Computed values

Formula  System  Theory  Remark  Bader charge of Ru (ground state) [e]  Bader charge of Ru (with the core hole, counting its charge) [e]
(2×2)-O_hcp/Ru(0001) at θ_O = 0.25  surface Ru atom (bonded to H and 9 Ru, and to Si of the adsorbate; 1.2 Å below the adsorbate-free surface's top heavy atom) beside intact adsorbed SiH3(NiPr2), adsorbate coverage of 0.99 per nm²  r2SCAN on r2SCAN+rVV10 geometries  at best metastable, as a reacted form is lower  -0.01  -0.30
bare RuAl(110)  surface Ru atom (bonded to 6 Al and 4 Ru, and to C and Al of the adsorbate; 0.2 Å above the adsorbate-free surface's top heavy atom) beside intact adsorbed AlEt3, coverage 1.00 per nm²  r2SCAN on r2SCAN+rVV10 geometries  -  -1.92  -1.68